Calculated properties

DFT (r2SCAN) predicts that hexagonal CdZn3Te4 (space group P6_3mc) (remark: doubtful: it includes the strain energy of another functional's geometry) has an enthalpy of mixing ΔH_mix from the P63mc end members CdTe and ZnTe of 7.622 meV atom⁻¹.